Within rVV10+U, NaLiMgCoF6 (R3) (remark: doubtful: it includes the strain energy of another functional's geometry) is found to have a ΔE_mix vs. R3 Li₂MgCoF₆ and R3 Na₂MgCoF₆ of 14.69 meV/atom.